When Al₆P₃AsSb₂ [Pm] is calculated with ωB97X, the calculated maximum gap around the Fermi energy is 5.888 eV and the calculated occupied-unoccupied gap is 5.888 eV. When a neutral Ti-site vacancy (VTi) in TiPdNiAl [F-43m] (supercell of 32 atoms) is calculated with PBEsol, the density of states within about 0.4 eV of the Fermi energy is 0.684 states/eV per atom. When Hf₂TiN [Immm] is calculated with r²SCAN, the unit-cell edge length a is 3.257 angstrom, the length of lattice vector b is 4.096 angstrom, the cell parameter along the c axis is 9.690 angstrom, the D_calc is 10.76 g/cm^3, the mean nearest-neighbour distance is 2.134 angstrom and the average distance from Ti to its 2 nearest neighbors is 2.048 angstrom. We ran r2SCAN+SOC on a neutral B interstitial in HfCuAl5 [P4/mmm] (28-atom cell) and found that its density of states within about 0.4 eV of the Fermi energy is 0.385 states/eV per atom. We ran HSE12 on a sheet of TaSnS₄ [C2/m] (number of layers: 5) and found that its calculated VBM–CBM gap is 0.00 eV. We ran DD-PBE0 on 2H-copper(I) aluminate and found that its calculated maximum gap around the Fermi energy is 3.606 eV and its calculated occupied-unoccupied gap is 3.606 eV. We ran HSE06 on a (110)-oriented HfTi₄C₂N₃ surface [I4mm] (t_film = 6.5 Å) and found that its calculated VBM–CBM gap is 0.00 eV. When a neutral Co-site vacancy (VCo) in CoIn₆ [P4/mmm] (In-rich environment, 28 atoms per supercell) is calculated with r2SCAN+rVV10, the formation enthalpy is 0.17 eV. When a substitutional Pb impurity (PbCr) in bcc chromium metal (1 of 32 replaced) is calculated with PET-OMAD-S (machine-learned potential), the energy of substitution is 3.22 eV. We ran HSE06 on a (100)-oriented InAl₄P₂As₃ surface [Imm2] (t_film = 4.0 Å) and found that its valence band maximum below the vacuum level is 5.63 eV. As measured, ZnTe (F-43m) has a band gap of 2.26 eV (bulk). We ran GLLB-SC on ZnTe (zinc telluride) [P6₄22] and found that its calculated maximum gap around the Fermi energy is 0.737 eV and its calculated occupied-unoccupied gap is 0.737 eV. When P at the N position (PN) in Ba₂IrAgN [P4/mmm] (1 of 6 replaced) is calculated with PBEsol, the density of states within about 0.4 eV of the Fermi energy is 0.386 states/eV per atom. When the (001) surface of NaCdAs [Pnma] (8.0 Å film) is calculated with HSE06, the valence band maximum below the vacuum level is 3.36 eV. When a (100)-oriented BaHgAsF surface [P4/nmm] (t_film = 8.9 Å) is calculated with PBEsol, the valence band maximum below the vacuum level is 3.49 eV. When a neutral Au-site vacancy (VAu) (next to 2 Au and 6 Sn) in Au₂InSn₃ [P-6m2] (supercell of 36 atoms) is calculated with r²SCAN, the average outward displacement of the defect's nearest neighbors is -0.092 angstrom and the maximum atomic displacement in the host lattice is 0.564 angstrom. We ran HSE12 on a (001)-oriented Cs₂BaI₄ surface [C2/m] (t_film = 9.3 Å) and found that its calculated minimum direct band gap is 4.777 eV. When Cd₅HgTe₆ [P1] is calculated with SCAN, the calculated maximum gap around the Fermi energy is 0.478 eV and the calculated occupied-unoccupied gap is 0.478 eV. When the (010) surface of SrYCuS3 [P21/m] (5.8 Å film) is calculated with r²SCAN, the γ_surf is 0.99 J/m². When Pd at the Mn position (PdMn) in Cu2Sb-type manganese aluminum germanide [P4/nmm] (1 of 8 replaced) is calculated with HSE06, the density of states within about 0.4 eV of the Fermi energy is 0.266 states/eV per atom, the spin polarization near the Fermi level is -25.52 %, the cell spin magnetic moment is 23.3 μB and the maximum local spin moment is 3.672 μB. We ran r2SCAN+rVV10 on a (010)-oriented AuAlS₂ surface [P2/c] (t_film = 10.6 Å) and found that its calculated minimum direct band gap is 1.725 eV. When a neutral Ta-on-Mg antisite defect (TaMg) in Mg₂Ta₂Ir₃ [R-3m] (supercell of 28 atoms) is calculated with HSE06, the density of states within about 0.4 eV of the Fermi energy is 0.214 states/eV per atom. When a (110)-oriented Co₄NiIn₅ surface [P4/mmm] (t_film = 6.5 Å) is calculated with HSE06, the density of states within about 0.2 eV of the Fermi energy is 0.199 states/eV per atom, the spin polarization near the Fermi level is 24.25 % and the maximum local spin moment is 1.892 μB. When a neutral Ta-site vacancy (VTa) in FeTa₂O₆ (ferrous tantalate) [C2/m] (supercell of 36 atoms) is calculated with PBEsol, the cell spin magnetic moment is 19 μB and the maximum local spin moment is 3.762 μB. When Ru2CoAl3 [P-3m1] is calculated with HSE06 (remark: doubtful: it includes the strain energy of another functional's geometry), the ΔEf is -0.74 eV atom⁻¹.